Calculated properties

Hf$_2$P$_2$Se in P-3m1, #164
functional: AM05
electron band mass: 0.29 m0